Simulation summary

TiCuB in Cmcm, (001) surface, 7.5 Å film by MS1 => density of electronic states g(E) within roughly 0.2 eV on either side of the Fermi level 0.488 states/eV per atom